Within spline MEAM (force field), the (111) surface of Mo (Im-3m) (12.8 Å film) is found to have a surface energy of 3.22 J/m². In experiments on Mo (bcc, Im-3m), the mean surface energy is 2.2 J/m². Within SevenNet-0 (machine-learned potential), the (11-20) surface of Ca2NF (R-3m) (5.3 Å film) is found to have a surface energy of 1.08 J/m². IrCoSi2(001) (P2_1, no. 4) (film 13.9 angstroms in thickness) was studied in MACE-MPA-0 (machine-learned potential), where its surface energy equals 1.70 J/m². Within RPBE, α-Co(10-10) (P6_3/mmc, no. 194) (film 12.8 angstroms in thickness) (remark: doubtful: it includes the strain energy of another functional's geometry) is found to have a surface energy of 2.66 J/m². Experiment gives Co (β (HCP), P63/mmc) a mean surface energy of 2.1 J/m².